Computed values

We ran DFT-r2SCAN on BaCaMn4As4 [P4/mmm] and found that its enthalpy of formation is -0.91 eV atom⁻¹. When NaLiBa2F6 [P-3m1] is calculated with DFT-r2SCAN, the magnetic moment per atom is 0.00 μ_B/atom. When PbEu2I6 [P4_2/m] is calculated with DFT-r2SCAN, the enthalpy of formation is -1.49 eV atom⁻¹. We ran DFT-r2SCAN on Cr3O4 (trichromium tetroxide) [Immm] and found that its enthalpy of formation is -2.08 eV atom⁻¹. As measured, Cr3O4 (phase not stated) has a formation enthalpy of -1417.5 kJ/mol (298 K). We ran r²SCAN+rVV10 on CuZnMnVSe4 [I-4] and found that its magnetic moment per atom is 0.88 μ_B/atom. We ran DFT-PBE on half-Heusler YPdBi [F-43m] and found that its density ρ is 8.81 g/cm³, its E_hull (compound itself excluded from the hull) is -140 meV atom⁻¹, its energy of cohesion is 4.43 eV atom⁻¹ and its density of states at the Fermi level is 0.01 per eV per atom. We ran r²SCAN+U fit to orders on KNiCrF6 [F-43m] (transition: Curie) and found that its Weiss temperature θ from a fit to spin-configuration energies is 134 K, its width of the magnon spectrum from mapping the energies of magnetic orders onto a spin model is 61 meV and its magnon stiffness by total-energy mapping analysis is 68 meV Å². We ran PBE0 on LiAl(SO4)2 (lithium aluminium sulfate) [P-4] and found that its magnetic moment per atom is 0.00 μ_B/atom. When β-gallium sesquioxide is calculated with DFT-PBE, the enthalpy of formation is -1.82 eV atom⁻¹. As measured, it has a formation enthalpy of -1089.1 kJ/mol, or -2.2576 eV/atom (β, monoclinic). When Ca3Y4Te9 [R-3m] is calculated with r²SCAN+rVV10, the density ρ is 5.02 g/cm³, the E_hull (compound itself excluded from the hull) is 47 meV atom⁻¹ and the energy of cohesion is 4.64 eV atom⁻¹. When Mg2CdP2 [P-3m1] is calculated with r²SCAN+rVV10, the magnetic moment per atom is 0.00 μ_B/atom. We ran DFT-r2SCAN on KLiZnO2 [C2/m] and found that its density ρ is 3.75 g/cm³, its E_hull (compound itself excluded from the hull) is -29 meV atom⁻¹ and its energy of cohesion is 3.63 eV atom⁻¹. We ran r²SCAN+rVV10 on RbKCl2 [R-3m] and found that its enthalpy of formation is -2.28 eV atom⁻¹. We ran PBEsol, at 300 K with vibrations on ScPt2Al [P6_3/mmc] and found that its atomic volume at room temperature with phonon contributions (PBEsol) is 16.87 Å3/atom. When Ba3CuNbN4 [P4/nmm] (nonmagnetic calculation) is calculated with DFT-r2SCAN, the cell volume per atom is 19.6 Å3/atom. We ran DFT-r2SCAN on KNaTiO3 [C2/c] and found that its cell volume per atom is 14.2 Å3/atom. When rock-salt mercury(II) sulfide is calculated with r²SCAN+rVV10, the density ρ is 9.36 g/cm³, the E_hull (compound itself excluded from the hull) is 142 meV atom⁻¹, the energy of cohesion is 2.01 eV atom⁻¹ and the density of states at the Fermi level is 0.50 per eV per atom. When HgS (phase not stated) is measured, the cohesive energy is 391 kJ/mol (heats of formation). When HgS (red, P3121) is measured, the density is 8.09 g/cm³ (298 K). When KCoO2 [Pna2_1] is calculated with DFT-r2SCAN, the highest magnetic moment on any atom is 2.53 Bohr magnetons, the Js is 0.00 T and the energy gain of the FM state over the most stable alternative spin configuration is -284 meV per magnetic atom. We ran DFT-r2SCAN on Sr3Pb2O7 [Cmc2_1] and found that its cell volume per atom is 15.6 Å3/atom. When MgB2C2 [Pnnm] is calculated with DFT-r2SCAN, the r2SCAN electronic dielectric constant is 7.70. When RbTh2Se6 [Immm] is calculated with HSEsol, the cell volume per atom is 28.9 Å3/atom. When Cs4SnSeCl4 [P-1] is calculated with r²SCAN+rVV10, the enthalpy of formation is -1.91 eV atom⁻¹. We ran HSE06+D3 on BiTeCl (bismuth tellurium chloride) [P6_3mc] and found that its magnetic moment per atom is 0.00 μ_B/atom. When Li5TaO5 [C2/m] is calculated with DFT-r2SCAN, the magnetic moment per atom is 0.00 μ_B/atom.